Computed values

At the r²SCAN level, a Si dangling bond (backed by three Si, a centre of the Pb family) near the interface of SiO₂ layer on Si₀.₇₅Ge₀.₂₅(110) strained to match silicon in-plane (1.0 Å from interface 1 on the Si₀.₇₅Ge₀.₂₅ side) (remark: one site in one model; one charge is only metastable; the same calculation in HSE06 failed its lab check on Si and SiC) shows a thermodynamic charge-state transition energy (+1/0) from the valence band top of Si₀.₇₅Ge₀.₂₅ of -0.32 eV.

At the TASK level, a Si vacancy with added 2 H near the interface of HfO2/SiO2 on Si0.75Ge0.25(001) strained to Si (3.1 Å beneath interface 1 in Si₀.₇₅Ge₀.₂₅, upper (001) Si₀.₇₅Ge₀.₂₅–SiO₂ interface) (remark: one site in one model; one charge is only metastable; the same calculation in HSE06 missed its lab check) shows a thermodynamic charge-state transition energy (-1/-2) from the valence band top of Si₀.₇₅Ge₀.₂₅ of 1.26 eV.

According to TASK, a near-interface Si vacancy in a pseudomorphic Si₀.₇₅Ge₀.₂₅/Si(001) heterostructure (3.4 Å into the Si₀.₇₅Ge₀.₂₅ from interface 1, site bonded to 4 Si) (remark: one site in one model; a metastable level in HSE06; a nearby site is lower; a lower state of another sort isn't counted; the same calculation in HSE06 missed its lab check) has a thermodynamic charge-state transition energy (0/-1) from the valence band top of Si₀.₇₅Ge₀.₂₅ of 0.53 eV.